DFT results

Q: What does RPBE give for a lone Au atom adsorbed on Co(0001) with both in-plane lattice constants expanded by 1.5% (remark: the same calculation in r2SCAN+rVV10 missed its lab check on metal adatoms)?
A: The adsorption energy relative to the free atom (negative = bound) is -2.615 eV.